tetragonal CuZnO2 (space group No. 115), +2% biaxial strain in the (001) plane by DFT-PBE => calculated band gap Eg 0.00 eV
orthorhombic ScNbMo2Fe2 (space group No. 44), +1% uniaxial strain along [010] by PW91 => mean atomic volume 15.5 Å^3/atom
tetragonal PtGe3Se3Te (space group No. 123), +2% uniaxial strain along [110] by DFT-PBEsol (remark: doubtful) => mean density of states in a window of roughly ±0.2 eV centred on EF 0.251 states/eV per atom
trigonal ZrTiS2Se2 (space group No. 156) by SevenNet-0+D3(BJ) (machine-learned potential) => E_form -1.36 eV/atom
Ta2NbCN2 (space group Cm) by DFT (LDA) => mean density of states in a window of roughly ±0.4 eV centred on EF 0.241 states/eV per atom
hexagonal NbWSe4 (space group No. 187), -2.4% biaxial strain in the (0001) plane by GFN1-xTB (tight binding) => mean atomic volume 17.6 Å^3/atom
rhombohedral BiFe2AlO6 (space group No. 146), +3.6% shear strain between [1-100] and [0001] by PBEsol+U => net magnetization 0.00 Bohr magnetons per atom
trigonal InGaAlN3 (space group No. 156) by DFT-PBEsol => electron effective mass 0.13 m_0
rhombohedral Hf2ZrNb2N5 (space group No. 160) by DFT-PBEsol => mean atomic volume 11.1 Å^3/atom
monoclinic ordered Ta0.5Nb0.5N (space group No. 5) by DFT-PBE => mean atomic volume 11.5 Å^3/atom
tetragonal Ba2TiZrO6 (space group No. 123), +1% uniaxial strain along [100] by DFT-r2SCAN => electron effective mass 0.68 m_0
SnGeSiN4 (space group Cm) by PET-OMAD-S (machine-learned potential) => mean atomic volume 10.4 Å^3/atom